formula  space group  case  functional  remark  result
hexagonal GaN  -  substitutional iridium impurity at the gallium site (Ir_{Ga}), q = -1, S = 3/2, approximately C_3v symmetry  PBEsol on HSE06 geometries  -  total gallium spin population 0.26 electrons; total iridium spin population 1.78 electrons; total nitrogen spin population 0.96 electrons
I adsorbed as a single atom on Ru(0001) carrying 1.9 C5H4CH3 fragments/nm²  -  lateral cell area: 1.59 nm²  r²SCAN+rVV10//rev-vdW-DF2  the same calculation in rev-vdW-DF2 missed its lab check on clean surfaces  binding energy to the surface (negative if bound) -3.89 eV
baddeleyite-type HfO2  -  titanium–aluminum complex (Ti_{Hf}–Al_{Hf}), charge 0, spin 1/2, about C1 symmetry, nucleus: O with 1 Al at 1.85 Å and 2 Hf at 2.03 to 2.13 Å, 2.68 Å from the atom with the most spin  DFT-HSE06  a lower, rearranged state exists  principal component of A(¹⁷O) with the smallest absolute value -0.91 MHz; intermediate-magnitude principal value of the ¹⁷O hyperfine tensor -0.98 MHz; oxygen-17 hyperfine interaction tensor eigenvalue farthest from zero -16.8 MHz; core spin-polarisation contribution to A_iso(¹⁷O) 4.17 MHz
lone Ir adatom on Ir(111) capped with one pseudomorphic Cu monolayer  -  -  DFT-PBEsol  not checked against measurements; it's partly embedded in the top layer; the added element's arrangement is assumed  surface migration energy by the hopping mechanism, easiest direction 0.720 eV; exchange diffusion barrier with a surface atom 0.200 eV
clean Mo(110) surface  -  band of the up-and-down vibration of H bonded to three Mo (mixed with the in-plane vibration of H bonded to three Mo; one mode per cell) at the reacting site before the step NMe2* + H* → HNMe2 (earlier: HNMe2 dissociates at a bond to H), A_cell = 1.1 nm²  DFT-PBEsol  such values missed their lab check in r2SCAN+rVV10  harmonic vibrational wavenumber ν̃ 1196 cm^-1
amorphous gallium-zinc oxide (5:1 Ga:Zn)  -  O atom (neighbours Ga at 1.79 Å (which has 4 O), Ga at 1.93 Å (5 O), Zn at 2.00 Å (4 O)), no defects, quench #8, broadening = 1 eV, energy calibrated to expt. ZnO peak  LAK with a full core hole on r²SCAN geometries  not checked against measurements; a learned potential made the glass  maximum cross-section σ_max of the 1st of 4 O K-edge absorption peaks 1.21 Mb; X-ray absorption cross-section σ at the 2nd of 4 O K-edge peaks 0.94 Mb; maximum cross-section of the 3rd of 4 peaks in the O K-edge absorption spectrum 0.52 Mb; O K-edge NEXAFS peak height (absolute cross section, 4th of 4 peaks) 0.49 Mb
4H-SiC  -  hydrogen–vacancy complex (H_{i}–V_{C}), quasi-cubic (k) C site, total magnetic moment 1 μB for q = +2 and 0 μB for q = +1, metastable configuration for q = +2  HISS  one charge is never the lowest (negative U); one vibration describes it poorly; such barriers missed their lab check, and real ones can be far lower  ΔE_b for h⁺ capture (Marcus), initial charge state +1 0.01 eV
amorphous SiO2 with 4.1 OH groups/nm²  -  W atom (in Cl4W; bonded to 4 Cl, and to 2 O of the surface) of the adsorbed product of the step O-H* + O-WCl5* → (O)2WCl4* + HCl (earlier: WCl6 binds at O-H and loses Cl as HCl), θ = 0.69 nm⁻²  r²SCAN ΔSCF on r²SCAN+rVV10 geometries  not checked against measurements; one small patch, and a learned potential made the glass; the surface is metastable, as it has a lower form; the product may have lower forms; less sure for a transition metal in a compound  initial-state term of ΔE_B(W 4f7/2) relative to W attached to 6 Cl in WCl6 gas -0.12 eV
rutile TiO2  P42/mnm  Ag on Ti's site, charge -2, spin 1/2, about C2h symmetry, nucleus: Ag with 6 O at 2.10 to 2.30 Å, part of the defect and with the most spin  DFT-HSE06  -  spin density integrated over the atom's Voronoi cell 0.539 electrons; net s-electron spin within the atom's projector augmented-wave sphere -0.002 electrons; p-projected spin magnetization within the atom's PAW sphere -0.004 electrons; d-orbital spin population in the atom's PAW sphere 0.552 electrons
a-MgSiO3  -  one N2 molecule, at one cell's bottleneck, in a ring of 2 Mg, 4 Si and 6 O atoms, centred 1.88 Å from the nearest atom of the undisturbed glass, closest contact N to O 2.25 Å, at the transition state  r²SCAN+rVV10  a learned potential made the glass; a lower path may be missing  sum of the net Bader charges of the molecule's atoms -0.17 e; molecular bond length 1.118 Å; largest atomic displacement u_max (glass atoms only) 0.53 Å; deformation energy of the glass 1.36 eV
SiH3/WSi2(112) adsorption system (tetragonal phase, Si-terminated, 7.2 Si/nm² preadsorbed)  -  lateral cell area: 1.24 nm²  rev-vdW-DF2  this method missed its lab check on clean surfaces; the surface itself rearranges; an adsorbed state may be short-lived  coverage-induced change in adsorption energy from the clean surface (positive if weaker) 0.13 eV
amorphous InGaZnO4 of low density (5.24 g/cm³)  -  O atom (bonded to 1 Ga and 3 Zn; 3.20 Å from the defect) at an O vacancy with one H 3.7 Å away (charge -1; as H on metal; the missing O was bonded to 1 In and 2 Zn; the metals nearest to the vacant site are In at 1.7 Å, Zn at 1.8 Å, Zn at 1.9 Å, Zn at 2.5 Å and Zn at 3.2 Å)  DFT-r2SCAN  such values missed their lab check; a learned potential made the glass; metals trap two of the electrons, and in HSE06 such forms are almost never as stable as charge +1  C_Q(¹⁷O) -2.72 MHz; η_Q 0.57
CH2C(C)NH2 on the Co/Si-terminated (110) surface of CoSi2  -  -  RPBE//rev-vdW-DF2  the same calculation in rev-vdW-DF2 missed its lab check  formation energy relative to CH4(g), NH3(g) and H2(g) 5.01 eV
amorphous In-Zn oxide (In:Zn = 1:3)  -  Zn atom (bonded to 4 O; 3.66 Å from the defect) at an O vacancy holding one H (charge -1; as H on metal; the missing O was bonded to 1 In and 3 Zn; nearest metals Zn at 1.5 Å, Zn at 1.9 Å, In at 2.2 Å, Zn at 2.7 Å and Zn at 2.9 Å)  LAK on r²SCAN geometries  such values missed their lab check; a learned potential made the glass; it may ionize in a larger cell; metals trap two of the electrons, and in HSE06 such forms are almost never as stable as charge +1  ⁶⁷Zn quadrupole coupling C_Q (eQV_zz/h) 23.3 MHz
Si on C's site near the interface of nitrided SiO2 on the polar faces of 4H-SiC  -  0.7 Å into the 4H-SiC from interface 1, the Si face, (0001), of 4H-SiC against nitrided SiO2, at a site bonded to 4 Si  HISS  one site in one model; shallow levels aren't counted; includes a wider rearrangement of the stack; its rebonding leaves an atom further out short of a bond  thermodynamically stable charge state with E_F at the 4H-SiC valence band maximum 4 e; q(E_F = E_C), 4H-SiC 0.00 e
gas-phase formation of RuH3Cl and HCl from RuH2Cl2 and H2 by protonolysis  -  -  collision-limit rate theory on PBE0-D3(BJ)//ωB97X-D3(BJ)  the same calculation in ωB97M-V missed its lab check on rates; no saddle was found, and the real rate may be far lower; a species has a lower, rearranged form; the pair may lose H2 instead; needs a change of spin, so may be far slower; a species is a high-lying singlet, not what would really form  upper limit of log10 of the reaction rate constant in cm³ per molecule per second (S = 0 pathway, 100 °C, P → ∞) -24.2; upper limit of log10 of the reaction rate constant in cm³ per molecule per second (S = 0 pathway, 200 °C, P → ∞) -20.8; upper limit of log10 of the reaction rate constant in cm³ per molecule per second (S = 0 pathway, 300 °C, P → ∞) -18.6; upper limit of log10 of the reaction rate constant in cm³ per molecule per second (S = 0 pathway, 400 °C, P → ∞) -17.0
α-Al2O3  R-3c  C on Al's site next to Mg on Al's site, charge +3, spin 3/2, about C1 symmetry, nucleus: Al with 6 O at 1.83 to 2.02 Å, 2.02 Å from the atom with the most spin  DFT-HSE06  the ground state is unsure; the isotropic part lacks core polarization  isotropic ²⁷Al HFCC -11.2 MHz; ²⁷Al dipolar hyperfine coupling b (A_∥ = a_iso + 2b) -0.14 MHz
ordered Hf0.5Zr0.5O2  Pc  tungsten–lanthanum complex (W_{Hf}–La_{Hf}), alloy with ordered site occupancies, energetically preferred defect structure taken separately for each charge  DFT-r2SCAN  the supercell may bias an open shell's anisotropy; not checked against measurements  lowest principal elastic dipole moment at charge 0 (positive sign: defect expands the lattice) 11.0 eV; middle principal value of the elastic dipole tensor P_ij at q = 0 (positive = expands the crystal) 14.0 eV; P_1 in the 0 charge state (elastic dipole principal values ordered P_1 ≥ P_2 ≥ P_3, positive for dilatation of the crystal) 18.1 eV
AlN(10-10), with one OH on each top Al and one H on each top N  -  surface O atom (bonded to Al, and to Hf of the adsorbate; level with the adsorbate-free surface's top heavy atom) beside reacted Hf(NMe2)4 (split into C6H18HfN3 (on O) and C2H7N (with H from the slab, with no bond to the surface)), coverage 1.08 per nm²  r²SCAN on r²SCAN+rVV10 geometries  the surface is metastable, as it has a lower form; other products may be lower  Bader effective charge of oxygen in the ground state -1.48 e; QTAIM charge of O in the presence of the core hole, including the hole's charge -0.85 e
aqueous oxidation of the Si-Si bond of SiF3-SiH2CH3 (a cluster model of carbon-doped silicon) by HO2⁻  -  3 extra explicit H2O, [etchant] = 1 M, multistep oxidation pathway  ωB97M-V/SMD//B3LYP-D4  this method missed its lab check  free energy of the pre-reaction complex with respect to the isolated reactants at 25 °C 15.0 kJ/mol; Gibbs energy of the addition intermediate at 25 °C measured from the isolated reactants -46.3 kJ/mol; G(TS2) − G(separated reactants) at 25 °C (TS2: Si–O formation, Si–Si and O–O cleavage) -9.1 kJ/mol; G(product complex) − G(separated reactants) at 25 °C -614.1 kJ/mol
cubic As1 Ga1  F-43m  substitutional P on the Ga site at the Ga-core 30° Shockley partial, Burgers vector 1/6⟨112⟩, line along ⟨110⟩, glide plane (111), core structure: glide set, with its core atoms paired along the line, one defect per 16.0 Å of line  DFT-r2SCAN  not checked against measurements  ε(+2/+1) − E_VBM in the bulk 0.45 eV; ε(+1/0) − E_VBM in the bulk 0.73 eV
Hf adatom on Cu(110)  -  -  transition-state theory on RPBE with r²SCAN+rVV10's prefactor  the same calculation in r2SCAN+rVV10 missed its lab check on barriers; the adatom is metastable, as it's lower once it enters or rearranges the surface; the adatom is partly embedded, or the surface buckles under it  adatom hop rate per path along the second-easiest diffusion direction at 25 °C 2.8e-22 s⁻¹; adatom hop rate per path along the second-easiest diffusion direction at 100 °C 1.8e-15 s⁻¹; adatom hop rate per path along the second-easiest diffusion direction at 250 °C 1.1e-07 s⁻¹; adatom hop rate per path along the second-easiest diffusion direction at 400 °C 0.0023 s⁻¹
m-ZrO2  -  tantalum–chlorine complex (Ta_{Zr}–Cl_{O}), charge 0, spin 1, on the O site with 3 Zr at a mean 2.09 Å, about C1 symmetry, nucleus: Zr with 6 O at 2.03 to 2.26 Å and 1 Cl at 2.61 Å, 3.63 Å from the atom with the most spin  PBEsol on HSE06 geometries  hardly checked against measurements for such a metal; the isotropic part is numerically unsure by about 3 MHz; the isotropic part lacks core polarization  isotropic hyperfine parameter a for zirconium-91 -5.89 MHz
thermal ALD of ZrSi2 on Si-terminated ZrSi2(021) (axes c < a < b) from Zr(CH3O)(MeCp)2(CH3), then SiH4  -  doses: 10 Pa for 2 s then 100 Pa for 10 s, with 5 s purges  a mean-field microkinetic model on r²SCAN+rVV10//rev-vdW-DF2 (worse than guessing on published processes)  this model missed its lab check; the model has no sink for the precursor's carbon, so any that stays limits growth; no growth of ZrSi2, with solid SiC favoured; that may be false, as this functional puts deposition too far uphill  net per-cycle Si growth at 400 °C 0.00 atoms/nm²; net per-cycle Zr growth at 400 °C 0.00 atoms/nm²
otherwise H-saturated Si(110) surface  -  band of the Ge-H stretch of GeH2 bonded to Ge and Si (2 modes per cell) at the reacting site after the step Ge2H6(g) → Ge2H5* + H* (at two bonded surface atoms (bare Si and bare Si)), A_cell = 1.3 nm²  rev-vdW-DF2  the product may have lower forms  intensity-weighted band centre (harmonic) 2037 cm^-1
amorphous indium-zinc oxide (5:1 In:Zn)  -  O atom (of those within 4 Å) whose 1s level changes most at an O vacancy (charge 0)  r²SCAN with a full core hole  such values missed their lab check; a learned potential made the glass; most sites may ionize in a larger cell; some sites aren't minima in HSE06; some sites include a lasting rearrangement of the glass  mean of 21 site-resolved O K-edge NEXAFS onsets (threshold of 0.25 Mb, spectra broadened by 1 eV and calibrated to the experimental peak of ZnO) 531.34 eV; minimum O K-edge absorption onset over 21 sites (cross-section threshold 0.25 Mb, 1 eV broadening, calibrated to the measured ZnO peak) 530.48 eV; onset energy E_onset of the O K absorption edge at 0.25 Mb (largest of 21 site values, 1 eV broadening, calibrated against the measured ZnO peak) 531.84 eV; 1σ spread in the O K-edge onset energy across 21 sites 0.31 eV; ⟨E_onset⟩ of O K-edge XAS over the 3 sites bound to 2 In and 2 Zn (σ = 0.25 Mb, 1 eV smearing, energy scale set by the measured ZnO peak) 531.54 eV; mean O K-edge NEXAFS onset of the 4 sites having 3 In as bonded neighbours (threshold of 0.25 Mb, spectra broadened by 1 eV and calibrated to the experimental peak of ZnO) 531.09 eV
zincblende ZnTe  -  vacancy–aluminum complex (V_{Zn}–Al_{Zn}), charge -1, Cs symmetry, local vibrational mode: the 3rd highest of 3  PBEsol at r²SCAN's lattice  -  harmonic wavenumber for a supercell of 64 lattice sites with single-k-point sampling 278 cm^-1
bare Al(111) surface  -  ordered monolayer of the phosphonic acid C11H26NO3P (R-PO(OH)2 → RPO3H* + ½ H2, R = 11-aminoundecyl)  r²SCAN+rVV10 on rev-vdW-DF2 geometries  not checked against measurements; a thicker slab binds a little more weakly; a small difference, which magnifies errors  incremental reaction energy per added molecule (3.63 → 4.15 nm⁻², negative if exothermic) -3.5 eV; incremental reaction energy per added molecule (4.15 → 4.84 nm⁻², negative if exothermic) -3.5 eV
cubic ordered Mg0.125Zn0.875Se  F-43m  substitutional arsenic impurity at the selenium site (As_{Se}), ordered alloy, 16e site, 4 Zn neighbours at a mean 2.47 Å  DD-RSH-CAM  a charge may not be stable; a further charge may be stable; this method missed its lab check  maximum stable charge state, q_max 3 e; q_min (lowest stable charge state) -1 e
InP  F-43m  Mn on In's site at the In core of the Lomer edge dislocation, Burgers vector 1/2⟨110⟩, line along ⟨110⟩, glide plane (001), core structure: 5/7 ring, one defect per 16.7 Å of line  HSE06 on r²SCAN geometries  not checked against measurements; the crystal between the cell's cores is strongly sheared  ground-state charge of the core-segregated defect with E_F at the middle of the band gap -1 e; equilibrium charge state q in the bulk for E_F = E_VBM + E_g/2 -1 e; ε(0/-1) − E_VBM in the bulk 0.11 eV
Ni(CO)4/H2 thermal ALD process for Ni on Ni(111)  -  doses: 10 Pa for 2 s then 100 Pa for 10 s, with 5 s purges  a mean-field microkinetic model on r²SCAN+rVV10//rev-vdW-DF2 (worse than guessing on published processes)  this model missed its lab check; the model has no sink for the precursor's carbon, so any that stays limits growth; unlimited, CVD-like growth from an endless supply of gas  net per-cycle Ni growth at 400 °C 160000 atoms/nm²
cubic ordered Mg0.75Cd0.25Te  P-43m  substitutional palladium impurity at the magnesium site (Pd_{Mg}), chemically ordered alloy  G0W0@r²SCAN + r²SCAN+rVV10 relaxation energies  spin-orbit coupling matters here, and is left out; less sure for a partly filled d or f shell; the host's gap may be too narrow; not converged with the cell's size; not checked against measurements  (1-/2-) level relative to the valence band maximum 2.85 eV